DFT results

A defect pair of a platinum substitutional and a sulfur substitutional in Si-I (charge 0, spin 1, about C3v symmetry, nucleus: Si with 4 Si at 2.35 to 2.36 Å, 6.05 Å from the atom with the most spin, mean of 3 alike) was studied in r2SCAN on HSE06 geometries (remark: the ground state is unsure; sensitive to the k-mesh; rough, as it's sensitive to the k-mesh; the isotropic part lacks core polarization), where its ²⁹Si isotropic hyperfine coupling constant equals -5.61 MHz and its A$_{dip}$(²⁹Si) (A∥ = A$_{iso}$ + 2A_dip) equals -0.96 MHz.
A defect pair of boron substituting for silicon and germanium substituting for silicon in β-Si$_3$N$_4$ (charge 0, spin 1/2, about Cs symmetry, nucleus: Si with 4 N at 1.70 to 1.81 Å, 1.81 Å from the atom with the most spin) was studied in DD-PBE0 on HSE06 geometries (remark: the isotropic part lacks core polarization), where its ²⁹Si isotropic hyperfine coupling constant equals 25.5 MHz and its A$_{dip}$(²⁹Si) (A∥ = A$_{iso}$ + 2A_dip) equals 0.31 MHz.